Crystal & Functional & Mass per unit volume [g/cm^3] & ΔE vs. competing phases [meV per atom] & Cohesive energy E$_c$ [eV per atom] & experiment \\
\hline
β-MoSi$_2$ & r2SCAN & 6.33 & 30 & 5.43 & density 6.29 g/cm³ (C40, hexagonal, X-ray) \\